## TiSn2S6 [P-3m1]
DFT (PBE) results
hole conductivity effective mass (directional harmonic mean): 0.885 m0